Calculated properties

Calculations on a rhombohedral PdCoO₂ (0001)/tetragonal InGaSb₂ (100) [zincblende (110)] junction with r2SCAN+rVV10 yield a shortest interatomic distance across the interface of 2.48 Å and an interface dipole of 0.154 eV.

With r2SCAN+rVV10, we obtain for P4/mmm TiAl(101) on Pm-3m Ca3SnO(110) (remark: this method failed a lab check: work of separation) a work of separation per unit area of 1.24 J m⁻².